Within LAK, Hf4NbVGe4 (space group P4/m) (remark: doubtful: it includes the strain energy of another functional's geometry) is found to have a mixing enthalpy with respect to P4/mbm Hf2NbGe2 and P4/mbm Hf2VGe2 of 4.869 meV/atom.